First-principles data

1. Ir2B3 [P63/mmc]: mBEEF density of states within about 0.2 eV of the Fermi level 0.211 states/eV per atom